We ran DFT-PBE on Mn substituting for Zn (site 2 of 3) in MgZn3O4 (space group Cm) (1 in 12) and found that its lattice constant a is 11.99 Å, its lattice constant b is 3.297 Å, its lattice constant c is 5.685 Å, its mean distance from the doped site to its 4 nearest neighbours is 2.040 Å and its change in volume per atom is 0.567 %.
When the (11$\bar{2}$0) 2H-silicon carbide surface (space group P6$_3$mc) (9.2 Å film, hydrogen-capped) is calculated with DFT-PBE, the ionization energy is 5.09 eV.
We ran PET-MAD-S 1.6 (machine-learned potential) on trigonal NbSSe (space group P$\bar{3}$m1) (remark: doubtful: it includes the strain energy of another functional's geometry) and found that its formation energy is -1.08 eV per atom.
When orthorhombic ordered AlSeCl$_{0.5}$Br$_{0.5}$ (space group Pmm2) (under -1.2% of biaxial strain in the (001) plane (on the ordered crystal's own axes)) is calculated with DFT-HSE06, the computed widest gap near the Fermi level is 1.872 eV and the computed gap between filled and empty levels is 1.872 eV.
We ran AM05 on the (11$\bar{2}$0) rhombohedral ordered Sn$_{0.5}$Ge$_{0.25}$Si$_{0.25}$ surface (space group R3m) (8.5 Å film, hydrogen-capped) and found that its ionization energy is 4.34 eV.
When the (10-10) surface of Pd6Ge2Si (space group P-62m) (17.4 Å film) is calculated with DFT-PBE, the surface energy is 1.23 J/m².
We ran SevenNet-0 (machine-learned potential) on tetragonal GeCSi$_6$O$_{16}$ (space group P$\bar{4}$) and found that its shear modulus (Hill average) is 33.31 GPa, its Young's modulus (Hill average) is 74.10 GPa, its elastic constant C11 is 60.98 GPa, its elastic constant C12 is 0.46 GPa, its elastic constant C13 is 23.44 GPa and its elastic constant C33 is 86.97 GPa.
When the (100) orthorhombic Zn$_3$SSe$_2$ surface (space group Cmc2$_1$) (11.7 Å film) is calculated with HSE06@PBE, the ionization energy is 6.59 eV.
We ran DFT-PBEsol on the (001) B20 manganese monosilicide surface (space group P2$_1$3) (4.5 Å film) and found that its density of states within about 0.2 eV of the Fermi level is 0.638 states/eV per atom, its spin polarisation near the Fermi level is -26.32 % and its largest spin moment on one atom is 2.576 μB.
When the (010) orthorhombic Ta$_2$NbN$_3$ surface (space group Imm2) (9.0 Å film) is calculated with DFT-r2SCAN, the work function is 4.55 eV.
When NiAs-type chromium antimonide (space group P6$_3$/mmc) is calculated with DFT-PBE, the density of states within about 0.4 eV of the Fermi level is 0.566 states/eV per atom, the spin polarisation near the Fermi level is 36.70 % and the largest spin moment on one atom is 2.851 μB. Experiment gives CrSb (P63/mmc) an ordered moment of 2.84 μB (for Cr, 290 K).
When Cl substituting for O (site 2 of 2) in In3GaO6 (space group R3) (1 in 24) is calculated with DFT-PBE, the lattice constant a is 5.503 Å, the lattice constant c is 14.68 Å, the mean distance from the doped site to its 4 nearest neighbours is 2.496 Å and the change in volume per atom is 3.982 %.
We ran HSEsol on a Bi-for-Sn substitution (Bi$_\text{Sn}$) in trigonal HfSnS$_4$ (space group P$\bar{3}$m1) (1 in 4) (remark: doubtful) and found that its net spin moment of the cell is 0.500 μB and its largest spin moment on one atom is 0.057 μB.
When a neutral Hf-on-Li antisite (Hf$_\text{Li}$) in trigonal lithium hexafluorohafnate (space group P$\bar{3}$1m) (27-atom cell) is calculated with DFT-PBE, the computed widest gap near the Fermi level is 4.711 eV and the computed gap between filled and empty levels is 0.736 eV.
We ran DFT-PBE on the (110) cubic Ni$_2$AuBi surface (space group Fm$\bar{3}$m) (8.9 Å film) and found that its density of states within about 0.2 eV of the Fermi level is 0.790 states/eV per atom.
We ran DFT-r2SCAN on the (010) orthorhombic ordered Sc$_{0.5}$In$_{0.5}$N surface (space group Pmmn) (6.9 Å film) and found that its surface energy is 1.11 J/m².
We ran DFT-PBEsol on zinc-blende indium(III) phosphide and found that its lattice constant a is 5.879 Å, its density is 4.766 g/cm³, its mean distance to the nearest neighbour is 2.546 Å and its mean distance from In to its 4 nearest neighbours is 2.546 Å. Experiment gives it a = 5.869 Å (sphalerite, 298 K) and a density of 4787 kg/m³ (cubic -43m).
When the (100) tetragonal thorium oxysulfide surface (space group P4/nmm) (9.8 Å film) is calculated with DFT-HSE06, the ionization energy is 5.44 eV.
We ran PET-OMAD-S (machine-learned potential) on Ga substituting for Hg in MgHgS2 (space group R3m) (under +1.5% of biaxial strain in the (0001) plane ({111} on the underlying cubic axes), 1 in 7) and found that its substitution energy is -0.84 eV.
We ran DFT-PBE on the (100) monoclinic FeNi$_6$ surface (space group C2/m) (12.4 Å film) and found that its surface energy is 2.18 J/m².
We ran MACE-MPA-0+D3(BJ) (machine-learned potential) on a neutral Bi-on-Se antisite (site 3 of 3) in nevskite (BiSe) (space group P-3m1) (36-atom cell, Bi-rich) and found that its formation energy is 0.14 eV.
When the (100) surface of HfNb3Ti2C6 (space group C2/m) (13.3 Å film) is calculated with AM05, the density of states within about 0.2 eV of the Fermi level is 0.359 states/eV per atom.
When monoclinic ordered In$_{0.25}$Al$_{0.75}$P$_{0.25}$As$_{0.75}$ (space group Pm) is calculated with DFT-PBEsol, the mean distance from Al to its 4 nearest neighbours is 2.444 Å.
We ran DFT-PBE on tetragonal Au$_2$PdBi (space group P4/mmm) and found that its computed band gap is 0.00 eV.
We ran DFT-HSE06 on an isolated sheet of trigonal antimony triiodide (1 layer) and found that its computed smallest direct gap is 2.909 eV. Measurements on bulk SbI3 (R-3) find a band gap of 2.2 eV.
When rhombohedral ordered In$_{0.5}$GaAl$_{0.5}$O$_3$ (space group R3) is calculated with MACE-MPA-0 (machine-learned potential), the volume is 10.4 Å³ per atom.
We ran mBJ on orthorhombic La$_3$AlO$_6$ (space group Cmc2$_1$) and found that its computed band gap is 4.86 eV.
We ran PBE0@PBE on the (110) surface of ZnTe (space group F-43m) (4.3 Å film) and found that its electron affinity is 2.31 eV. When ZnTe (F-43m) is measured, the electron affinity is 3.5 eV (approximate value).
We ran DFT-PBE on the (010) monoclinic ordered PtGe$_{0.5}$Si$_{0.5}$ surface (space group P2$_1$/m) (5.5 Å film) and found that its density of states within about 0.2 eV of the Fermi level is 0.492 states/eV per atom.
When an isolated sheet of monoclinic InGa$_5$Se$_4$S$_2$ (space group Cm) (2 layers) is calculated with DFT (LDA) (remark: doubtful), the electron affinity is 4.32 eV.
When a neutral missing N atom (v$_\text{N}$) in hexagonal nickel nitride (space group P6$_3$22) (24-atom cell) is calculated with DFT-PBEsol, the mean outward shift of the defect site's first shell of neighbours is -0.047 Å and the largest shift of a host atom is 0.057 Å.
We ran PET-OMat-S (machine-learned potential) on orthorhombic HfVO$_4$ (space group Pmc2$_1$) and found that its elastic Debye temperature is 296.6 K.